A Ga dopant on a Zr site in monoclinic ZrO2 (No. 14) (q = -1, defect density 1×10²⁰ cm⁻³, RTA at 300 K, without phonon-carrier scattering) was studied in HSE06 (partly with r2SCAN force constants) + T-matrix and Boltzmann transport (remark: the same calculation in r2SCAN missed its lab check on dopants that give free carriers; the defect's scattering is probably a little low; the host's anharmonic force constants fit less well than usual), where its phonon MFP at 50% thermal conductivity accumulation equals 21 nm.
Ti on Ga's site in ZnInGaO4 (R3m) (ordered model, charge +1, no free-carrier scattering, 1e20 defects/cm³, 300 K, relaxation-time approximation) was studied in HSE06 (partly with r2SCAN force constants) + T-matrix and Boltzmann transport (remark: the same calculation in r2SCAN missed its lab check on dopants that give free carriers; the defect's scattering is probably a little low; the real, disordered material conducts heat much less well), where its phonon MFP at 50% thermal conductivity accumulation equals 150 nm.